DFT results

GGA-PBE gives RbKNb2O6 (space group P4/mmm) (+1.6% uniaxial strain along [001], other dimensions held) a calculated smallest direct gap of 1.486 eV. r2SCAN meta-GGA gives Al₃SbAs₂ (space group P3m1) a calculated smallest direct gap of 1.179 eV.